Simulation summary

r²SCAN predicts that tetragonal Ir2TiHfCa [I-4m2] has a volume per atom of 21 Å³ per atom. r²SCAN gives SrMgIn [Pnma] a volume per atom of 31 Å³ per atom. r2SCAN+rVV10 predicts that cubic PuIn3Cs4Br12 [Im-3m] has a volume per atom of 38 Å³ per atom. r2SCAN+rVV10 gives orthorhombic Nb2PSe10 [P2_12_12] a volume per atom of 28 Å³ per atom. r²SCAN gives tetragonal GaRu5Ti4 [P4/mmm] a volume per atom of 14 Å³ per atom. r²SCAN gives trigonal Ca2SrCs3F9 [P-3m1] a volume per atom of 19 Å³ per atom. r2SCAN+rVV10 gives monoclinic Np2LiCs2S6 [C2/m] a volume per atom of 30 Å³ per atom. r2SCAN+rVV10 gives triclinic C13H20Br2N4Ni [P-1] a volume per atom of 10 Å³ per atom. r2SCAN+rVV10 gives monoclinic UIn2RbBr8 [P2/m] a volume per atom of 37 Å³ per atom. r²SCAN gives orthorhombic Ga3Ni2Y [Cmcm] a volume per atom of 16 Å³ per atom. r2SCAN+rVV10 predicts that orthorhombic ScAuBaTe2Se [Cmcm] has a volume per atom of 28 Å³ per atom. r²SCAN gives monoclinic CoFe3P4 [Pm] a volume per atom of 11 Å³ per atom. r2SCAN+rVV10 predicts that KTl2Pa3S8 [R3m] has a volume per atom of 31 Å³ per atom. r²SCAN gives monoclinic NiCoSc4 [C2/c] a volume per atom of 19 Å³ per atom. r²SCAN predicts that rhombohedral Ni9MoMg2 [R3m] has a volume per atom of 12 Å³ per atom. r²SCAN predicts that monoclinic Ga4Ca3Si2 [C2/m] has a volume per atom of 21 Å³ per atom. r²SCAN gives rhombohedral Al3CrTa2 [R-3m] a volume per atom of 15 Å³ per atom. r²SCAN gives monoclinic InTi3N [C2/m] a volume per atom of 15 Å³ per atom. r²SCAN predicts that tetragonal Ru5Ta2B2As [P4/mbm] has a volume per atom of 13 Å³ per atom. r²SCAN predicts that orthorhombic Sn8AlSr4 [Pmm2] has a volume per atom of 32 Å³ per atom. r²SCAN gives orthorhombic Al2Pd7Si2 [Imm2] a volume per atom of 15 Å³ per atom. r²SCAN gives monoclinic Sc8C3Se2 [C2/m] a volume per atom of 19 Å³ per atom. r²SCAN predicts that orthorhombic GaY3Si3 [Imm2] has a volume per atom of 21 Å³ per atom. r²SCAN gives cubic WV4Ta [F-43m] a volume per atom of 14 Å³ per atom.